ordered BaSn0.25Ge0.75O3 (P1, #1) by DFT-PBEsol => longitudinal speed of sound in a polycrystal 4.052 km/s, transverse speed of sound in a polycrystal 2.102 km/s, elastic Debye temperature 272.2 K
Rb4HCl3 (Pm-3m) by PET-OMAD-S (machine-learned potential) => transverse speed of sound in a polycrystal 1.780 km/s, elastic Debye temperature 182.3 K
Mg2NiAu (Fm-3m, #225) by DFT-HSE06 => elastic constant C44 62.24 GPa, Poisson's ratio (Hill average) 0.369
TiNiCuAl (F-43m, #216) by r²SCAN+rVV10 => density of states within about 0.2 eV of the Fermi level 0.477 states/eV per atom, mean Fermi velocity 3.313 10⁵ m/s
Al4N3P (Cm, #8) by DFT-r2SCAN (remark: without LO-TO splitting) => top optical phonon 661 cm⁻¹
Ta2WTi3 (Amm2, #38) by DFT-PBEsol => longitudinal speed of sound in a polycrystal 4.576 km/s, transverse speed of sound in a polycrystal 2.235 km/s, elastic Debye temperature 292.4 K
HfSn2O6 (P-31m, #162), under uniaxial strain of +2.4% in the [0001] direction by rev-vdW-DF2 => computed band gap 2.80 eV
CsPbTlCl6 (P312, #149) by MACE-MPA-0 (machine-learned potential) => elastic constant C44 4.51 GPa, Poisson's ratio (Hill average) 0.307, longitudinal speed of sound in a polycrystal 2.166 km/s, transverse speed of sound in a polycrystal 1.143 km/s, elastic Debye temperature 110.1 K
Ba2LiAuO4 (P4/mmm, #123) by DFT-PBEsol => computed smallest direct gap 1.127 eV
PNS (P3_2, #145) by DFT-HSE06 => computed band gap 3.62 eV
Rh2In2Sn (P-3m1, #164) by BLYP => volume 21.4 Å³ per atom
WMoPt2 (Pmm2) by DFT-r2SCAN => lattice constant a 2.733 Å, lattice constant b 4.482 Å, lattice constant c 4.960 Å, density 18.31 g/cm³, mean distance to the nearest neighbour 2.733 Å, shortest distance from W to another atom 2.733 Å
Mo2WTiSi4 (Pmm2, #25) by DFT-PBEsol => computed band gap 0.00 eV
ordered Si0.5Ge0.125Sn0.375 (Pmm2, #25), 2 GPa by SCAN+rVV10 => density of states within about 0.2 eV of the Fermi level 0.026 states/eV per atom
AsSeCl (C2/m, #12) by r²SCAN+D3(BJ) => volume 24.6 Å³ per atom
AgCuGa (Cc) by DFT-PBEsol => density of states within about 0.2 eV of the Fermi level 0.286 states/eV per atom, Drude plasma energy (mean over directions) 7.488 eV, resistivity times mean free path, ρλ (mean over directions) 9.405 10⁻¹⁶ Ω m²